* trirutile-type nickel tantalate, nickel-site phosphorus, sublattice concentration 1/4: HSE calculated largest energy gap near the Fermi level 1.894 eV, calculated E_gap (HOMO-LUMO) 0.000 eV, total spin magnetic moment of the cell 5 μB, max. atomic spin moment ms 1.753 μB
* BaPt₂In in P6₃/mmc, #194, barium-site rubidium, sublattice concentration 1/8: optPBE-vdW (remark: doubtful: it includes the strain energy of another functional's geometry) ΔE_sub 1.86 eV
* K₂OsO₂Cl₄ (101) in I4/mmm, #139, slab thickness = 10.8 Å: r²SCAN (remark: doubtful: the cells may differ in a second way, such as a distortion that only some of them made, so their differences needn't come from the stated change) calculated band gap 2.00 eV
* ordered CoGe₀.₅Si₀.₅ in R3, #146, germanium-site copper (site 2 of 2), sublattice concentration 1/8: r²SCAN+rVV10 (remark: doubtful: the moment doesn't fit the electron count, so bands are partly filled on this k-mesh) calculated E_gap (HOMO-LUMO) 0.000 eV
* Mn₂GaGe (100) in I4mm, #107, slab thickness = 4.1 Å: GGA-PBEsol (remark: doubtful) vacuum work function 4.26 eV
* Zr3Ti3Au2 in Pmm2, neutral Ti-on-Zr antisite (site 1 of 2), 32-atom cell: HSE density of states within about 0.4 eV of the Fermi energy 0.670 states/eV per atom
* Pb₄CdSe₂Te₃ in Cm, #8, selenium-site iodine (next to 3 Cd and 3 Pb), sublattice concentration 1/6: GGA-PBEsol a-axis lattice constant 7.663 angstrom, b-axis length 4.434 angstrom, c-axis lattice parameter 18.18 angstrom, doped-site bond distance d_avg, averaged over the 6 nearest neighbours 3.258 angstrom, relative change in volume per atom 1.992 %
* Rh₂Sb in Pnma, #62, neutral antimony-on-rhodium antisite defect (site 2 of 2), 24-atom supercell, Rh-rich conditions: r²SCAN formation energy 4.06 eV